- barium magnesium silicide BaMgSi (Pnma, no. 62): r2SCAN meta-GGA formation energy -0.42 eV per atom
- rubidium hydroxide (Cmcm, no. 63): r2SCAN meta-GGA calculated least direct gap 3.99 eV